First-principles data

We ran r2SCAN+rVV10 on trigonal MnPS3 (manganese thiophosphate) (P-31m, #162) and found that its electron occupation of the 3d subshell per manganese atom is 5.3, its barycentre of the filled part of the Mn 3d band referenced to the valence band edge E_v is -2.61 eV, its electron occupation of the 3p subshell per phosphorus atom is 2.9, its electron occupation of the 3p subshell per sulfur atom is 4.6 and its barycentre of the filled part of the S 3p band referenced to the valence band edge E_v is -3.10 eV.
We ran r2SCAN+rVV10 on monoclinic Br6Pu2Sc (C2/m, #12) and found that its electron occupation of the 3d subshell per scandium atom is 1.6, its barycentre of the filled part of the Sc 3d band referenced to the valence band edge E_v is -3.35 eV, its electron occupation of the 6d subshell per plutonium atom is 1.8, its electron occupation of the 5f subshell per plutonium atom is 5.6, its barycentre of the filled part of the Pu 5f band referenced to the valence band edge E_v is -0.93 eV and its electron occupation of the 4p subshell per bromine atom is 5.2.
When orthorhombic GaRu6Zr5 (Immm, #71) is calculated with r²SCAN, the electron occupation of the 4p subshell per gallium atom is 2.2 and the occupied Ga 4p band center relative to the Fermi level is -3.34 eV.
We ran r²SCAN on monoclinic Ca2LiO6Ru (P21/c, #14) and found that its electron occupation of the 4d subshell per ruthenium atom is 5.3, its occupied Ru 4d band center relative to the Fermi level is -5.68 eV, its electron occupation of the 2p subshell per oxygen atom is 5.0 and its occupied O 2p band center relative to the Fermi level is -2.66 eV.
We ran r²SCAN on CrMnCuAu (I-4m2) and found that its electron occupation of the 3d subshell per chromium atom is 5.1, its occupied Cr 3d band center relative to the Fermi level is -2.05 eV, its electron occupation of the 3d subshell per manganese atom is 5.5, its occupied Mn 3d band center relative to the Fermi level is -3.21 eV, its electron occupation of the 3d subshell per copper atom is 9.8 and its occupied Cu 3d band center relative to the Fermi level is -2.99 eV.
When monoclinic EuGe2LaO7 (C2, #5) is calculated with r²SCAN, the electron occupation of the 2p subshell per oxygen atom is 4.9 and the barycentre of the filled part of the O 2p band referenced to the valence band edge E_v is -2.17 eV.
When Rh5SnAs (P4/mmm) is calculated with r²SCAN, the electron occupation of the 4s subshell per arsenic atom is 1.5, the occupied As 4s band center relative to the Fermi level is -12.65 eV, the electron occupation of the 4p subshell per arsenic atom is 3.4 and the occupied As 4p band center relative to the Fermi level is -5.16 eV.
We ran r²SCAN on MnPd4PtP (P4/mmm) and found that its electron occupation of the 3p subshell per phosphorus atom is 3.4 and its occupied P 3p band center relative to the Fermi level is -5.37 eV.
We ran r2SCAN+rVV10 on rhombohedral NaNp3Rb4S8 (R-3m, #166) and found that its electron occupation of the 4p subshell per rubidium atom is 6.0, its occupied Rb 4p band center relative to the Fermi level is -11.51 eV, its electron occupation of the 6d subshell per neptunium atom is 2.2, its electron occupation of the 5f subshell per neptunium atom is 4.0, its occupied Np 5f band center relative to the Fermi level is -1.15 eV and its electron occupation of the 3p subshell per sulfur atom is 4.8.
When rhombohedral AlFe8Nb3 (R3m, #160) is calculated with r²SCAN, the electron occupation of the 4d subshell per niobium atom is 4.3, the occupied Nb 4d band center relative to the Fermi level is -2.55 eV, the electron occupation of the 3d subshell per iron atom is 6.8, the occupied Fe 3d band center relative to the Fermi level is -2.63 eV, the electron occupation of the 3p subshell per aluminum atom is 2.6 and the occupied Al 3p band center relative to the Fermi level is -3.60 eV.
When hexagonal CePdZn (P-62m, #189) is calculated with r²SCAN, the electron occupation of the 3d subshell per zinc atom is 10 and the occupied Zn 3d band center relative to the Fermi level is -7.21 eV.
We ran r2SCAN+U on tetragonal Li2NiO4Zr (I-4m2, #119) and found that its electron occupation of the 3d subshell per nickel atom is 8.2, its barycentre of the filled part of the Ni 3d band referenced to the valence band edge E_v is -2.61 eV, its electron occupation of the 4d subshell per zirconium atom is 1.8, its barycentre of the filled part of the Zr 4d band referenced to the valence band edge E_v is -3.81 eV, its electron occupation of the 2p subshell per oxygen atom is 5.1 and its barycentre of the filled part of the O 2p band referenced to the valence band edge E_v is -2.54 eV.